Rb_i in a-SiCN:H ([H] = 39 at.%), charge: +1, configurational average over supercells
functional: HSE06 on r2SCAN geometries
remark: not checked against measurements; the glass is a bond-switching model
barrier for 10 Å migration out of its deepest site: 0.81 eV

added Sb atom in a-InGaZnO₄, charge: +5, configurational average over supercells
functional: PBEsol on r2SCAN geometries
remark: not checked against measurements; a learned potential made the glass; a saddle is unconfirmed; a lower path may be missing
barrier for 10 Å migration out of its deepest site: 5.01 eV

borosilicate glass with 4 B per 15 Si and one extra K atom, charge: +1, configurational average over supercells
functional: HSE06 on r2SCAN geometries
remark: not checked against measurements; the glass is a bond-switching model; a lower path may be missing
barrier for 10 Å migration out of its deepest site: 0.85 eV

interstitial Ba atom in OSG (SiCOH) with two methyl groups per three Si atoms, charge: +2, configurational average over supercells
functional: DD-PBE0 on r2SCAN geometries
remark: not checked against measurements; the glass is a bond-switching model; a saddle is unconfirmed
barrier for 10 Å migration out of its deepest site: 1.74 eV

extra bismuth atom in organosilicate glass (SiCOH) in which every Si bears one methyl group, charge: 0, configurational average over supercells
functional: DD-PBE0 on r2SCAN geometries
remark: not checked against measurements; the glass is a bond-switching model
barrier for 10 Å migration out of its deepest site: 1.55 eV

added K atom in a-Na₂Si₂O₅, charge: +1, configurational average over supercells
functional: PBEsol on r2SCAN geometries
remark: not checked against measurements; a learned potential made the glass
barrier for 10 Å migration out of its deepest site: 0.99 eV

an extra Cu atom in amorphous Hf2Si2O5N2, charge +1, mean over cells
functional: r2SCAN+rVV10 on r2SCAN geometries
remark: not checked against measurements; a learned potential made the glass
barrier for 10 Å migration out of its deepest site: 1.63 eV

added Co atom in a-HfSiO₄, charge: 0, configurational average over supercells
functional: DD-PBE0 on r2SCAN geometries
remark: not checked against measurements; a learned potential made the glass; charge or spin leaves the guest in some cells; an electronic state is unsure
barrier for 10 Å migration out of its deepest site: 1.23 eV

additional Na atom in organosilicate glass (SiCOH) with a 25% fraction of CH₂ bridging groups, charge: +1, configurational average over supercells
functional: r2SCAN+rVV10 on r2SCAN geometries
remark: not checked against measurements; the glass is a bond-switching model
barrier for 10 Å migration out of its deepest site: 0.70 eV

an extra Ni atom in amorphous Al2O3, charge 0, mean over cells
functional: r2SCAN+rVV10 on r2SCAN geometries
remark: not checked against measurements; a learned potential made the glass
barrier for 10 Å migration out of its deepest site: 2.08 eV

added Na atom in a-Si₄O₅N₂, charge: 0, configurational average over supercells
functional: PBEsol on r2SCAN geometries
remark: not checked against measurements; a learned potential made the glass; charge or spin leaves the guest in some cells
barrier for 10 Å migration out of its deepest site: 1.34 eV

added Cu atom in a-Si₄O₅N₂, charge: 0, configurational average over supercells
functional: r2SCAN+rVV10 on r2SCAN geometries
remark: not checked against measurements; a learned potential made the glass; charge or spin leaves the guest in some cells; a lower path may be missing
barrier for 10 Å migration out of its deepest site: 2.41 eV

an extra Na atom in amorphous Zr2Al2O7, charge +1, mean over cells
functional: DD-PBE0 on r2SCAN geometries
remark: not checked against measurements; a learned potential made the glass
barrier for 10 Å migration out of its deepest site: 2.32 eV

Co_i in a-SiCN:H ([H] = 39 at.%), charge: +1, configurational average over supercells
functional: r2SCAN
remark: not checked against measurements; the glass is a bond-switching model
barrier for 10 Å migration out of its deepest site: 1.61 eV

added In atom in a-Si₂N₂O, charge: +1, configurational average over supercells
functional: r2SCAN+rVV10 on r2SCAN geometries
remark: not checked against measurements; a learned potential made the glass; a lower path may be missing
barrier for 10 Å migration out of its deepest site: 4.45 eV

added Cu atom in a-As₂Se₃, charge: +1, configurational average over supercells
functional: PBEsol on r2SCAN geometries
remark: the same calculation in r2SCAN missed its lab check; a learned potential made the glass; the guest binds to a flaw of the glass in some cells
barrier for 10 Å migration out of its deepest site: 0.83 eV

added Al atom in a-SrTiO₃, charge: +3, configurational average over supercells
functional: r2SCAN+rVV10 on r2SCAN geometries
remark: not checked against measurements; a learned potential made the glass; a lower path may be missing
barrier for 10 Å migration out of its deepest site: 2.94 eV

added Ca atom in a-InGaZnO₄, charge: +2, configurational average over supercells
functional: r2SCAN
remark: not checked against measurements; a learned potential made the glass; a lower path may be missing
barrier for 10 Å migration out of its deepest site: 2.99 eV

a-SiOₓ, x = 1.5, with a single Li interstitial, charge: +1, configurational average over supercells
functional: PBEsol on r2SCAN geometries
remark: not checked against measurements; the glass is a bond-switching model
barrier for 10 Å migration out of its deepest site: 0.58 eV

an extra Na atom in hydrogenated amorphous silicon carbonitride (SiCN:H) with 39% H, charge +1, mean over cells
functional: PBEsol on r2SCAN geometries
remark: not checked against measurements; the glass is a bond-switching model
barrier for 10 Å migration out of its deepest site: 0.84 eV

added Co atom in a-CaMgSi₂O₆, charge: +2, configurational average over supercells
functional: PBEsol on r2SCAN geometries
remark: not checked against measurements; a learned potential made the glass
barrier for 10 Å migration out of its deepest site: 1.99 eV

an extra K atom in amorphous TiSi2O6, charge +1, mean over cells
functional: PBEsol on r2SCAN geometries
remark: not checked against measurements; a learned potential made the glass
barrier for 10 Å migration out of its deepest site: 1.21 eV

interstitial Mg in p-OSG (SiCOH), CH3/Si = 2/3, charge: +2, configurational average over supercells
functional: PBEsol on r2SCAN geometries
remark: not checked against measurements; the glass is a bond-switching model
barrier for 10 Å migration out of its deepest site: 1.89 eV

an extra In atom in organosilicate glass (SiCOH) with one methyl group to three Si, charge +1, mean over cells
functional: r2SCAN
remark: not checked against measurements; the glass is a bond-switching model
barrier for 10 Å migration out of its deepest site: 0.57 eV

added K atom in a-WO₃, charge: +1, configurational average over supercells
functional: HSE06 on r2SCAN geometries
remark: not checked against measurements; a learned potential made the glass
barrier for 10 Å migration out of its deepest site: 0.69 eV

added Cu atom in a-GeSe, charge: +1, configurational average over supercells
functional: DD-PBE0 on r2SCAN geometries
remark: not checked against measurements; a learned potential made the glass
barrier for 10 Å migration out of its deepest site: 0.65 eV

an extra Co atom in amorphous SiOCN with 11% H, charge +1, mean over cells
functional: r2SCAN+rVV10 on r2SCAN geometries
remark: not checked against measurements; the glass is a bond-switching model
barrier for 10 Å migration out of its deepest site: 1.18 eV

a-SiOₓ, x = 1.75, with a single Cu interstitial, charge: +1, configurational average over supercells
functional: PBEsol on r2SCAN geometries
remark: not checked against measurements; the glass is a bond-switching model
barrier for 10 Å migration out of its deepest site: 0.79 eV

interstitial lithium impurity in amorphous hydrogenated carbon (a-C:H, 36% H), charge: 0, configurational average over supercells
functional: DD-PBE0 on r2SCAN geometries
remark: not checked against measurements; the glass is a bond-switching model; charge or spin leaves the guest in some cells
barrier for 10 Å migration out of its deepest site: 1.42 eV

an extra Cu atom in amorphous SiO2 of ordinary density, built by bond switching, charge 0, mean over cells
functional: r2SCAN+rVV10 on r2SCAN geometries
remark: not checked against measurements; the glass is a bond-switching model
barrier for 10 Å migration out of its deepest site: 0.39 eV

an extra Sr atom in hydrogenated amorphous silicon carbonitride (SiCN:H) with 39% H, charge 0, mean over cells
functional: r2SCAN+rVV10 on r2SCAN geometries
remark: not checked against measurements; the glass is a bond-switching model; a lower path may be missing
barrier for 10 Å migration out of its deepest site: 2.63 eV

added Mg atom in a-Zr₂Al₂O₇, charge: +2, configurational average over supercells
functional: r2SCAN+rVV10 on r2SCAN geometries
remark: not checked against measurements; a learned potential made the glass
barrier for 10 Å migration out of its deepest site: 2.65 eV